With GGA-PBEsol, we obtain for CaPbP (P-6m2, hexagonal) an elastic stiffness coefficient c44 of 9.62 GPa.